Crystal & Space group & System & Functional & Remark & Electron effective mass m* [m0] \\
\hline
C₁₈H₁₆N₂O₄ & P1̄, No. 2 & pressurized to 3 GPa & r²SCAN+D3(BJ)-ATM & doubtful & 2.63 \\
AuCdAlTe₃ & Cm, No. 8 & - & DFT-HSE06 & - & 0.09 \\
BaSr₃S₄ & P4/mmm, No. 123 & - & DFT (LDA) & doubtful & 0.42 \\
carbon ditelluride (CTe₂) & P4₂/mnm, No. 136 & pressurized to 2 GPa & mBJ & doubtful & 0.53 \\
HfPtS₃Te & P3m1, No. 156 & +1.5% uniaxial deformation along [0001] & TPSS & - & 0.63 \\
In₆GaAlN₈ & P3m1, No. 156 & biaxial ε_∥ = -1.2%, (0001) plane & DFT-PBEsol & - & 0.05 \\
Sr4SeTe3 & Cmmm & +1.2% uniaxial strain along [100] & GLLB-SC & doubtful & 0.38 \\
Sr₂TeI₂ & R3̄m, No. 166 & - & vdW-DF-cx & - & 0.57 \\
chalcopyrite magnesium silicon nitride & - & biaxial ε_∥ = -1.2%, (001) plane & DFT-PBEsol & - & 0.41 \\
C2Cl4N3P & Cmcm & -3% uniaxial strain along [001] & r²SCAN+D3(BJ) & doubtful & 3.49 \\
Ag₂CuPS₄ & Ama2, No. 40 & - & DFT-PBEsol & - & 0.19 \\
C8H6I4 & P-1 & at 1.5 GPa & DFT (LDA) & doubtful & 3.02 \\
Mg₈SeTe₇ & Pmm2, No. 25 & +3% uniaxial deformation along [010] & mTASK & - & 0.37 \\
Ag₂HfSe₃ & C2/m, No. 12 & pressurized to 2 GPa & DFT-r2SCAN & - & 1.58 \\
Na₃AsSe₃ & R3c, No. 161 & - & DFT-r2SCAN & - & 0.94 \\
PS₃F & Pc, No. 7 & - & rev-vdW-DF2 & - & 1.42 \\